First-principles data

r²SCAN run on NaTaWB6 in R3m finished: net spin moment = 0.00 μB per atom
r²SCAN run on tetragonal Bi3 Li4 Pd3 in I-4m2, #119 finished: formation energy = -0.47 eV/atom
r²SCAN run on orthorhombic As3 Pb1 Pd4 in Imm2, #44 finished: formation energy = -0.34 eV/atom
r²SCAN run on rhombohedral Ca1 F1 H4 La1 in R3m, #160 finished: mean atomic volume = 12.8 Å³ per atom
GGA-PBEsol run on hexagonal Sb3 Sc2 Zr3 in P63/mcm, #193 finished: formation energy = -0.79 eV/atom
r²SCAN run on ZrIn3 in Pm-3m finished: r2SCAN resistivity of a square wire of width 8 nm at 300 K = 33.0 micro-ohm cm
r²SCAN run on BaHfV2O8 in P-3m1 finished: density = 4.55 g/cm3, signed distance to the hull of all other phases (positive above) = -12 meV atom⁻¹, atomization energy per atom = 6.47 eV/atom
HSE run on ZnAl2Se4 in I-4 finished: formation energy = -0.99 eV/atom
r2SCAN+rVV10 run on TlSb5S8 in Pc finished: net spin moment = 0.00 μB per atom
r²SCAN run on NaMgPO4 in I-4 finished: ion-clamped dielectric constant = 2.21, lowest optical phonon frequency at Γ = 131 cm⁻¹, frequency of the highest optical mode at the Γ point (LO–TO splitting included) = 1132 cm⁻¹
r²SCAN run on tetragonal Fe1 P2 Ru1 Yb1 in I-4m2, #119 finished: computed energy band gap = 0.00 eV
r2SCAN, of the electrons alone, at long wavelengths run on monoclinic Sr2CdWO6 finished: refractive index n = 2.083, Δn = 0.016
r²SCAN run on cubic Ba1 Ca3 O12 Zr4 in Im-3, #204 finished: mean atomic volume = 13.5 Å³ per atom
r²SCAN run on orthorhombic F12 Mg4 Na3 Rb1 in Pmc21, #26 finished: mean atomic volume = 11.9 Å³ per atom
r2SCAN+rVV10 run on hexagonal Cd1 Na1 P1 in P63/mmc, #194 finished: mean atomic volume = 21.9 Å³ per atom
HSE run on monoclinic ordered W0.5Mo0.5O3 in Pm, #6 finished: computed energy band gap = 2.83 eV